Calculated properties

Formula, Space group, Functional, Remark, Mixing enthalpy with respect to C2/m BiAsSe and C2/m SbAsSe [meV per atom]
Bi3SbAs4Se4, Cm, DFT-LDA, doubtful: it includes the strain energy of another functional's geometry, 1.513